When Ge₂N₂O (Imm2, no. 44) ((100) in-plane biaxial strain of -1%) is calculated with HSE06@PBE, the calculated energy band gap is 4.19 eV.
We ran HSE03 on rhombohedral Po and found that its calculated energy band gap is 0.00 eV. Experimentally, Po (R-3m) has a band gap of 0 eV (β, simple rhombohedral, metallic, no gap).
When Sr₃Rh₇Cu₂ (R3̄m, no. 166) (at a pressure of 10 GPa) is calculated with DFT-PBEsol, the calculated energy band gap is 0.00 eV.
When C16H8F6O6S2 (P-1) (at 1 GPa) is calculated with HSE06+D3, the calculated energy band gap is 2.64 eV.
We ran SCAN on AgCu₆Ge (P6̄m2, no. 187) and found that its calculated energy band gap is 0.00 eV.
When wurtzstannite Cu₂ZnSnS₄ ((010) in-plane biaxial strain of +2.4%) is calculated with M06-HF, the calculated energy band gap is 7.11 eV.
When N-Nb₂O₅ ((100) in-plane biaxial strain of +3%) is calculated with hybrid DFT (HSE06), the calculated energy band gap is 2.90 eV. In the lab, unstrained Nb2O5 (amorphous) shows a band gap of 3.4 eV.
We ran HSE06+D3 on C2H8ClNOGe (P-1) (at 1.5 GPa) and found that its calculated energy band gap is 5.37 eV.
When HfAgF6 (Fm-3m) is calculated with r2SCAN-L, the calculated energy band gap is 0.00 eV.
When TlCoCl₃ (P6₃/mmc, no. 194) (up-up-down-down spin configuration) is calculated with DFT (LDA), the calculated energy band gap is 0.00 eV.
We ran hybrid DFT (HSE06) on SrCa₃Ge₄O₁₂ (Pm, no. 6) and found that its calculated energy band gap is 3.50 eV.
When In₅AlP₆ (Pm, no. 6) (fixed In₅AlAs₆ cell) is calculated with hybrid DFT (HSE06), the calculated energy band gap is 1.09 eV.